Calculated properties

Hf₂GeSiO₈ in I-4, No. 82, neutral vacant Hf site (site 2 of 2), 24-atom cell, from the pure elements; DFT (r2SCAN) (remark: doubtful: it includes the strain energy of another functional's geometry); energy of formation: 18.61 eV
HfWO₄ in P2₁/c, No. 14, (0 0 1)-oriented surface, 5.1 Å film; DFT-LDA; E_surf: 1.23 J m-2
caesium tetrabromozincate in Pnma, No. 62, substitutional Te impurity at the Br site (site 3 of 3), 1 in 16; DFT (PBE); total magnetic moment per cell: 1.002 Bohr magnetons; largest single-site spin moment (m_max): 0.425 Bohr magnetons
alpha-cristobalite silicon(IV) oxide in P4₁2₁2, No. 92, (0 0 1)-oriented surface, 8.9 Å film; DFT (r2SCAN); ionization energy: 8.35 eV; vs measured: SiO2 (amorphous): ionisation energy 9.4 eV
α-cadmium indium selenide; DFT (PBEsol) (remark: doubtful); average high-frequency dielectric constant: 8.173; long-wavelength refractive index n∞ averaged over polarisation directions: 2.859
β′-CuZn; PBE+D3(BJ) (remark: doubtful: it includes the strain energy of another functional's geometry); formation energy: -0.10 eV atom⁻¹; vs measured: formation enthalpy -24.1 kJ/mol (ordered)
lithium metaniobate, (0001)-oriented film, about 9 Å thick, with K for the outermost Li; r2SCAN+rVV10; ionization energy: 3.61 eV
MnFeCo₆Si₈ in R3, No. 146; DFT (PBEsol); formation energy: -0.68 eV atom⁻¹
TaSiAs in P4/nmm, No. 129, neutral Si-on-Ta antisite defect, 24-atom cell; DFT (PBE); density of states N(E) averaged over approximately EF ± 0.4 eV: 0.313 states/eV per atom
Ge₃As₄ in P31c, No. 159, neutral As-on-Ge antisite defect (site 2 of 2), 28-atom cell; DFT (PBEsol); average outward displacement of the defect's nearest neighbors: 0.071 Å; maximum change in position of a host atom: 0.360 Å
Co, (110) film, about 8 Å thick; PBE+rVV10L; density of states N(E) averaged over approximately EF ± 0.2 eV: 1.127 states/eV per atom; spin polarisation of the electronic states near the Fermi level: -74.48 %; largest single-site spin moment (m_max): 1.830 Bohr magnetons
HfTiSi₄ in P2/c, No. 13; DFT (PBE); unit-cell edge length a: 6.082 Å; b lattice parameter: 4.932 Å; unit cell dimension c: 6.085 Å; density: 6.166 g/cc; average nearest-neighbor distance: 2.570 Å; angle β between the conventional lattice vectors a and c: 91.96 °